Task: estimate the DD-PBE0 result for Cl_O in amorphous Ga-Zn oxide (Ga:Zn = 1:1) (at an O site originally bonded to Ga at 1.85 Å, Ga at 1.89 Å, Zn at 1.97 Å) (remark: a learned potential made the glass; not checked against measurements; one site in one model; one of its charges may have a lower form; includes a lasting rearrangement of the glass).
Answer: transition level below conduction band (+1/-1) 0.22 eV

Task: estimate the optB86b-vdW on r2SCAN geometries result for Cr$_\text{Si}$ in titanium disilicide in Fddd (remark: not checked against measurements).
Answer: solution energy (against bulk Cr and bulk Si) 1.87 eV

Q: What does PBEsol give for the band of the rock of CH3 bonded to Mo and Si (the 3rd highest in wavenumber of 3 such; one mode per cell) at the reacting site after the step SiHMe3 → SiMe3* + H* on bare Mo(110) (1.1 nm² cell) (remark: such values missed their lab check in r2SCAN+rVV10; the product may have lower forms)?
A: The harmonic wavenumber is 671 cm-1.

Q: What does PBEsol ΔSCF on HSE06 geometries give for an O atom (bonded to 1 H at 1.00 Å and 2 Al at 1.80 to 1.83 Å; bonded to the added H; 2.0 Å into the amorphous Al2O3 from the interface) at an O vacancy with added 2 H (charge +4; 0.3 Å into the amorphous In3GaZn2O8 from the interface) in a stack of a-Al$_{2}$O$_{3}$/a-In$_{3}$GaZn$_{2}$O$_{8}$ stack (remark: atoms' shifts narrowly missed their lab check; one small model of the interface; includes a wider rearrangement of the stack; an unsure alignment; the passivant doesn't stay bonded at the defect; a lower structure may be missing)?
A: The core-level O 1s binding-energy shift (relative to the mean line inside the amorphous Al2O3 without the defect) is 2.16 eV, the initial-state part of the O 1s shift (relative to the mean line inside the amorphous Al2O3 without the defect) is 1.82 eV and the final-state (screening) part of the O 1s shift (relative to the mean line inside the amorphous Al2O3 without the defect) is 0.34 eV.

Task: estimate the LDA on PBEsol geometries result for randomly placed Ru atoms on Al sites in ruthenium aluminide in Pm$\bar{3}$m (11.8 per 100 lattice sites, or 24% of the Al sites, begun with parallel moments).
Answer: density of states at the Fermi level 0.73 states/(eV atom)

Q: What does r2SCAN ΔSCF on HSE06 geometries give for an O atom (bonded to 1 In at 2.02 Å and 2 Hf at 2.05 to 2.17 Å; 2.3 Å from the defect's centre; 0.3 Å into the amorphous In3GaZn2O8 from the interface) at an O vacancy (charge +2; 0.7 Å into the amorphous In3GaZn2O8 from the interface) in a stack of amorphous HfO2 on amorphous In3GaZn2O8 (remark: atoms' shifts narrowly missed their lab check; one small model of the interface)?
A: The core-level O 1s binding-energy shift (relative to the mean line inside the amorphous In3GaZn2O8 without the defect) is 0.21 eV.

Task: estimate the r2SCAN+rVV10 result for a gain peak (mostly the O-H stretch of weakly hydrogen-bonded OH bonded to Si) in the infrared difference spectrum (after less before, reacting groups only, field normal to the surface, 20 cm-1 line width) of the step O-SiMe3* + AlMe3 → O-AlMe2* + SiMe4 (earlier: SiMe3(NMe2) binds at O-H and loses NMe2 as HNMe2) on hydroxylated α-cristobalite SiO$_{2}$(101) (single silanols, 4.9 OH/nm²) (1.6 nm² cell) (remark: such values missed their lab check in r2SCAN+rVV10; the product may have lower forms).
Answer: harmonic wavenumber 3724 cm-1

Task: estimate the rev-vdW-DF2 result for an ordered monolayer of the amine C18H39N (R-NH2 → RNH2*, R = octadecyl) on pristine Ti(0001) (4.49 molecules per nm², 1 per cell) (remark: not checked against measurements; r2SCAN+rVV10's magnetism here may be an artefact).
Answer: work function of the uncoated surface 4.59 eV

Q: What does r2SCAN+rVV10 give for Ba-substituted Pbca Hf$_{0.5}$Zr$_{0.5}$O$_{2}$ (antipolar orthorhombic), Ba/(all cations) = 3.12%, compensating O vacancy site fraction = 1.56% (clamped to the polar phase's (111) plane at -3% biaxial strain, in its own lowest orientation, one quasi-random Zr16Hf15BaO63 cell)?
A: The mean Bader charge of Ba is 1.52 e, the mean Bader charge of Hf is 2.72 e, the mean Bader charge of Zr is 2.68 e and the mean Bader charge of O is -1.35 e.

Task: estimate the RPBE//r2SCAN+rVV10 result for the reaction HF(g) → HF(surface, split or whole) on fluorinated anatase TiO$_{2}$(001) carrying 4.7 atop F per square nanometre, after uptake of 3.1 HF per square nanometre (1.28 nm² cell) (remark: not checked against measurements; a rebuilt layer, which a real surface needn't reach).
Answer: mean reaction energy (from zero up to this coverage) -0.59 eV and mean reaction energy (from 1.6 per nm² up to this coverage) -0.56 eV

Task: estimate the r2SCAN+rVV10 result for layered hexagonal phase of GaN containing lithium at 8.33% and tantalum at 8.33% of the cation sites, constrained to stay flat (stress-free, one quasi-random Ga40Li4Ta4N48 cell).
Answer: volume per cation site 22.40 Å³ and c/a ratio 1.398

Task: estimate the RPBE on r2SCAN geometries result for vacancy-assisted bismuth migration in titanium mononitride in Fm$\bar{3}$m (on Ti's site, paired with a vacancy of Ti, rich limits set by the pure elements or spontaneous vacancies, ignoring other compounds) (remark: the same calculation in r2SCAN missed its lab check; diffusion in real samples may be far faster).
Answer: activation energy of diffusion with equilibrium vacancies (Ti-rich) 4.58 eV and activation energy of diffusion with equilibrium vacancies (N-rich) 2.81 eV

Task: estimate the RPBE on r2SCAN geometries result for Rh$_\text{Mo}$ in trimolybdenum silicide in Pm$\bar{3}$n (rich limits set by the pure elements or spontaneous vacancies, ignoring other compounds) (remark: not checked against measurements).
Answer: solution energy (Mo-rich, Rh from bulk Rh) 0.63 eV and solution energy (Si-rich, Rh from bulk Rh) 0.22 eV

Task: estimate the HSE06 result for the La$_\text{Zr}$-La$_\text{Zr}$ associate in ordered Hf$_{0.5}$Zr$_{0.5}$O$_{2}$ in Pc (polar orthorhombic phase, Hf and Zr in alternate (001) planes, charge -1, spin 1/2, about C1 symmetry, nucleus: O with 1 O at 2.06 Å, 2 Hf at 2.17 to 2.36 Å and 2 Zr at 2.23 to 2.27 Å, 2.06 Å from the atom with the most spin) (remark: this charge is never the stable one).
Answer: principal ¹⁷O hyperfine value (smallest in size) -11.3 MHz, principal ¹⁷O hyperfine value (middle in size) -11.9 MHz, principal ¹⁷O hyperfine value (largest in size) -210 MHz and core-polarization part of the isotropic ¹⁷O hyperfine coupling 56.7 MHz

Q: What does DD-PBE0 on r2SCAN geometries give for amorphous LaAlO$_{3}$ with one added Ti atom (Fermi level at mid-gap) (remark: not checked against measurements; a learned potential made the glass)?
A: The most stable charge state is 4 e.

Task: estimate the HSE06 ΔSCF result for an O atom (bonded to 1 H at 0.96 Å, 1 Zn at 2.15 Å and 2 In at 2.24 to 2.35 Å; bonded to the added H; 4.9 Å into the amorphous InGaZnO4 from the interface) at a Ga vacancy with added 2 H (charge -1; 4.0 Å into the amorphous InGaZnO4 from the interface) in a stack of a-HfO$_{2}$/a-InGaZnO$_{4}$ stack (remark: atoms' shifts narrowly missed their lab check; one small model of the interface; includes a wider rearrangement of the stack; the passivant doesn't stay bonded at the defect).
Answer: core-level O 1s binding-energy shift (relative to the mean line inside the amorphous InGaZnO4 without the defect) 1.74 eV

Task: estimate the transition-state theory with Eckart tunneling on ωB97M-V//ωB97X-D3(BJ) result for the gas-phase reaction of copper acetylacetonate, Cu(acac)2, with NH$_{2}$ to form Cu(CH$_{3}$C(O)CHC(CH$_{2}$)O)(acac) and NH$_{3}$ (acac: acetylacetonate) (remark: not checked against measurements).
Answer: log10 of the rate constant in cm³ molecule⁻¹ s⁻¹ (100 °C, high-pressure limit) -16.4, log10 of the rate constant in cm³ molecule⁻¹ s⁻¹ (200 °C, high-pressure limit) -15.8, log10 of the rate constant in cm³ molecule⁻¹ s⁻¹ (300 °C, high-pressure limit) -15.4 and log10 of the rate constant in cm³ molecule⁻¹ s⁻¹ (400 °C, high-pressure limit) -15.0

Q: What does r2SCAN give for an O atom (bonded to 1 Ga and 3 Zn; 3.63 Å from the defect) at interstitial H (charge -1; as H on metal; nearest metals Zn at 1.6 Å, Zn at 1.7 Å, Zn at 2.9 Å, Zn at 3.1 Å and Zn at 3.2 Å) in amorphous 1:3:6 indium-gallium-zinc oxide (remark: such values missed their lab check; a learned potential made the glass; usually not the lowest form at this charge; includes a lasting rearrangement of the glass; the sign means little, as η is near 1)?
A: The quadrupole coupling C_Q of ¹⁷O is -3.78 MHz and the field-gradient asymmetry η is 0.95.

Task: estimate the DD-PBE0 on HSE06 geometries result for the Hf$_\text{La}$-V$_\text{O}$ associate in A-lanthana (charge -2, spin 3/2, on the O site with 4 La at a mean 2.39 Å, about C3v symmetry, nucleus: La with 7 O at 2.39 to 2.79 Å, 3.87 Å from the atom with the most spin, mean of 3 alike) (remark: hardly checked against measurements for such a metal; the ground state is unsure; the orbital term is left out, and may be large; the isotropic part lacks core polarization).
Answer: isotropic ¹³⁹La hyperfine coupling a 1.01 MHz and axial ¹³⁹La hyperfine coupling b (A∥ = a + 2b) 0.75 MHz

Task: estimate the r2SCAN ΔSCF on r2SCAN+rVV10 geometries result for a C atom (bonded to H and 2 C, and to C of the surface) of intact adsorbed acetylacetone (enol) on clean diamond(100) in the symmetric-dimer (2×1) structure (coverage 0.99 per nm²) (remark: at best metastable, as a reacted form is lower).
Answer: core-level C 1s binding energy (from the vacuum level of the adsorbate-free surface, calibrated to one measured line) 290.27 eV, core-level C 1s binding-energy shift (relative to the substrate's own line) -0.68 eV, initial-state part of the C 1s shift (relative to the substrate's own line) -0.96 eV and final-state (screening) part of the C 1s shift (relative to the substrate's own line) 0.28 eV

Q: What does r2SCAN+rVV10 give for a complex of one oxygen vacancy and 2 hydrogen atoms near the interface of amorphous Al$_{2}$O$_{3}$ on single-layer WSe$_{2}$ (1.7 Å into the amorphous Al2O3 from interface 1) (remark: one site in one model; one charge is only metastable; the passivant doesn't stay bonded at the defect; a nearby site is lower; a lower state of another sort isn't counted; includes a wider rearrangement of the stack; an unsure charge correction; the same calculation in HSE06 missed its lab check)?
A: The transition level above valence band of monolayer WSe2 (+4/+2) is -0.51 eV.

Task: estimate the r2SCAN result for a Si vacancy near the interface of HfO2/SiO2 on Si(110) (2.7 Å into the Si from interface 4, the lower (110) face of Si against SiO2, at a site bonded to 4 Si) (remark: one site in one model; a nearby site is lower; a lower state of another sort isn't counted; not converged with the cell's size; the same calculation in HSE06 missed its lab check).
Answer: effective correlation energy U (charge +1) 0.19 eV and effective correlation energy U (charge 0) 0.43 eV

Task: estimate the r2SCAN result for amorphous GeSe with one added Ni atom (charge +3, Fermi level at mid-gap, mean over cells' lowest sites) (remark: not checked against measurements; a learned potential made the glass; charge or spin leaves the guest in some cells).
Answer: solution energy (against bulk Ni) 0.83 eV and solution energy (against a free Ni atom) -3.76 eV

Q: What does ωB97M-V/C-PCM//B3LYP-D4 give for the oxidation of the Ge–Si bond in SiGe (modeled as a Ge(SiH$_{3}$)$_{3}$-SiH$_{3}$ cluster) by H$_{2}$O$_{2}$ together with F⁻ in aqueous solution (3 further explicit waters, etchant at 1 mol/L, its parts already together, multistep oxidation) (remark: this method missed its lab check)?
A: The Gibbs energy of the reactant complex relative to the separated reactants (25 °C) is 30.2 kJ/mol, the Gibbs energy of the first transition state relative to the separated reactants (Si-F forms, 25 °C) is 58.2 kJ/mol, the Gibbs energy of the intermediate relative to the separated reactants (with the bond whole, 25 °C) is 28.7 kJ/mol, the Gibbs energy of the second transition state relative to the separated reactants (Ge-O forms, Si-O forms, Ge-Si breaks and O-O breaks, 25 °C) is 85.5 kJ/mol and the Gibbs energy of the product complex relative to the separated reactants (25 °C) is -364.1 kJ/mol.

Q: What does harmonic transition-state theory on optB88-vdW//rev-vdW-DF2 give for Ta(CH$_{3}$)$_{3}$Cl$_{2}$* → Ta(CH$_{2}$)(CH$_{3}$)$_{2}$Cl$_{2}$* + H* on TaSi$_{2}$(10$\bar{1}$2), Si-terminated, 6.5 CH$_{3}$ nm⁻² precoverage (1.53 nm² cell) (remark: the same calculation in rev-vdW-DF2 missed its lab check on clean surfaces' barriers; the surface itself rearranges; the layer rearranges into a higher form than its reference, and a lower one may exist; a lower path, on which other bonds change too, may exist; may be too fast, as any rise to the separated fragments isn't counted)?
A: The log10 of the forward rate constant in s⁻¹ (200 °C) is -10.4, the log10 of the forward rate constant in s⁻¹ (300 °C) is -7.2, the log10 of the forward rate constant in s⁻¹ (400 °C) is -5.0 and the log10 of the reaction probability per collision from the gas (300 °C, if the layer doesn't block it) is -19.1.

Task: estimate the RPBE//r2SCAN+rVV10 result for the reaction In(CH3)2* → InCH3* + CH3(g) (desorption of a radical) at a surface P atom on otherwise bare GaP(110) (1.25 nm² cell) (remark: not checked against measurements).
Answer: desorption energy 1.61 eV

Task: estimate the r2SCAN result for Li$_\text{Zr}$ in zirconium in P6$_{3}$/mmc.
Answer: magnetic moment of Li 0 μB, relaxation volume -6.1 Å³ and shortest Li-Zr distance 3.16 Å

Task: estimate the DD-PBE0 on HSE06 geometries result for the S$_\text{C}$-V$_\text{Si}$ associate in 4H-silicon carbide (4H polytype, charge -1, spin 1/2, on the hexagonal site of C and the quasi-cubic site of Si, about C1 symmetry).
Answer: net spin on all the C atoms 0.92 electrons, net spin on all the S atoms 0.02 electrons and net spin on all the Si atoms 0.06 electrons

Q: What does G0W0@ωB97X-D3(BJ)//ωB97X-D3(BJ) give for gaseous AlCl(NMe2) (name: chloro(dimethylamido)aluminium) (remark: not checked against measurements)?
A: The binding energy of occupied level 1 (counted from the highest, with levels of like energy grouped) is 8.4 eV, the binding energy of occupied level 2 (counted from the highest, with levels of like energy grouped) is 8.9 eV, the binding energy of occupied level 3 (counted from the highest, with levels of like energy grouped) is 11.9 eV, the binding energy of occupied level 4 (counted from the highest, with levels of like energy grouped) is 12.3 eV, the binding energy of occupied level 5 (counted from the highest, with levels of like energy grouped) is 13.3 eV and the binding energy of occupied level 6 (counted from the highest, with levels of like energy grouped) is 13.7 eV.

Task: estimate the DLPNO-CCSD(T)/CBS//B3LYP-D4 plus ωB97M-V/SMD solvation result for hydrolytic cleavage of the silicon–oxygen bond of the SiO$_{2}$ model compound Si(OH)F$_{2}$-OSiH$_{3}$ by H2O in an aqueous medium (1 further explicit water, in pure water, associative path) (remark: this method missed its lab check; the change with temperature is unreliable).
Answer: log10 of the Eyring rate per bond in s⁻¹ (80 °C, in pure water) 0.3 and log10 of the Eyring rate per bond in s⁻¹ (160 °C, in pure water) 1.2

Q: What does r2SCAN + one-dimensional multiphonon theory with HSE06 coupling give for Hg on Sn's site in rutile SnO2 in P42/mnm (net spin 1 μB at charge +1 and 2 μB at charge 0) (remark: one charge would lose its carrier to a band; the carrier changes its orbital on the way; other routes probably dominate; such values missed their lab check badly, and real capture can be far faster)?
A: The direct multiphonon capture cross-section at 300 K (electron capture at charge +1) is 1.2e-17 cm².

Q: What does rev-vdW-DF2 give for the band of the C-C stretch of CH bonded to two C and Ru (one mode per cell) at the reacting site after the step O-H* + RuCp2 → O-Ru(C5H5)* + CpH on hydroxylated α-Al2O3(0001), with 15.3 bridging OH per nm² (1.4 nm² cell) (remark: not checked against measurements; the product may have lower forms)?
A: The infrared intensity (per cell, field normal to the surface) is 20 km/mol.